DFT results

- GaAl3As3Sb (Cm), -0.5% biaxial strain in the (100) plane: SevenNet-l3i5 (machine-learned potential) strain energy per atom 0.463 meV per atom, direction-averaged in-plane stress σ$_{ip}$ (positive for tension) -0.597 GPa
- Pt2Mo-type VNi2 (Immm), -0.8% biaxial strain in the (010) plane: MACE-MPA-0 (machine-learned potential) strain energy per atom 0.967 meV per atom, direction-averaged in-plane stress σ$_{ip}$ (positive for tension) -1.717 GPa
- Ba2HfS4 (I4/mmm), -0.75% biaxial strain in the (001) plane: DFT (LDA) strain energy per atom 1.530 meV per atom, direction-averaged in-plane stress σ$_{ip}$ (positive for tension) -1.218 GPa
- K$_{2}$LiScI$_{2}$Br$_{4}$ (I4/m, tetragonal), biaxial ε$_{∥}$ = +0.75%, (110) plane: r2SCAN+rVV10 strain energy per atom 0.437 meV per atom, direction-averaged in-plane stress σ$_{ip}$ (positive for tension) 0.292 GPa
- ordered Mg$_{0.5}$Cd$_{0.5}$GeAs$_{2}$ (I$\bar{4}$, tetragonal), under uniaxial strain of +2% in the [100] direction: PET-OMat-S (machine-learned potential) strain energy per atom 1.731 meV per atom, uniaxial normal stress (compression negative) 1.059 GPa
- ordered Cd$_{0.2}$Zn$_{0.8}$S (R3m, rhombohedral), shear strain of +5.4% between the [0001] and [11$\bar{2}$0] directions: DFT-r2SCAN strain energy per atom 4.582 meV per atom, tangential stress 1.313 GPa
- cubic columbium carbide, biaxial ε$_{∥}$ = -1%, (110) plane: MEAM (force field) strain energy per atom 4.595 meV per atom, direction-averaged in-plane stress σ$_{ip}$ (positive for tension) -6.273 GPa
- CdAlSbSe (R3m, rhombohedral), biaxial ε$_{∥}$ = -2%, (0001) plane: PBEsol+D3(BJ) strain energy per atom 7.775 meV per atom, direction-averaged in-plane stress σ$_{ip}$ (positive for tension) -2.199 GPa
- CdGaSbTe (R3m), +0.75% biaxial strain in the (0001) plane: DFT-PBEsol strain energy per atom 0.827 meV per atom, direction-averaged in-plane stress σ$_{ip}$ (positive for tension) 0.654 GPa
- In2GaAlN4 (P-42m), -1% biaxial strain in the (001) plane: DFT-r2SCAN strain energy per atom 1.838 meV per atom, direction-averaged in-plane stress σ$_{ip}$ (positive for tension) -2.151 GPa
- Bi$_{2}$OS$_{2}$ (P4/nmm, tetragonal), shear strain of +6.75% between the [001] and [100] directions: DFT (LDA) strain energy per atom 5.313 meV per atom, tangential stress 1.148 GPa
- CdBe$_{7}$S$_{5}$Se$_{3}$ (P3m1, trigonal), (0001) biaxial strain, ε$_{∥}$ = +1.5%, ε$_{⊥}$ = 0: DFT-PBEsol strain energy per atom 4.403 meV per atom, direction-averaged in-plane stress σ$_{ip}$ (positive for tension) 2.791 GPa
- ordered Hf$_{0.75}$Ti$_{0.25}$O$_{2}$ (C2/m, monoclinic), (001) biaxial strain, ε$_{∥}$ = -2.4%, ε$_{⊥}$ = 0: DFT-r2SCAN strain energy per atom 23.83 meV per atom, direction-averaged in-plane stress σ$_{ip}$ (positive for tension) -13.53 GPa
- bronze-phase titanium(IV) oxide, shear strain of +2.25% between the [001] and [010] directions: GFN1-xTB (tight binding) strain energy per atom 1.173 meV per atom, tangential stress 1.581 GPa
- ordered Cd$_{0.6}$Zn$_{0.4}$Se$_{0.4}$Te$_{0.6}$ (Imm2, orthorhombic), biaxial ε$_{∥}$ = +2%, (010) plane: PET-OMat-S (machine-learned potential) strain energy per atom 5.495 meV per atom, direction-averaged in-plane stress σ$_{ip}$ (positive for tension) 1.416 GPa
- ordered In$_{0.25}$Al$_{0.75}$Sb (Pmm2, orthorhombic), under uniaxial strain of -1.6% in the [100] direction: vdW-DF2 strain energy per atom 1.787 meV per atom, uniaxial normal stress (compression negative) -1.044 GPa